| crystal | space group | method | shear sound speed (polycrystalline) [km s⁻¹] | elastic Debye temperature θD [K] |
|---|---|---|---|---|
| MgAs2 | Pna21 | GGA-PBEsol | 2.129 | 238.0 |
| ZrCoNiSi2 | I-4m2 | HISS | 4.103 | 567.9 |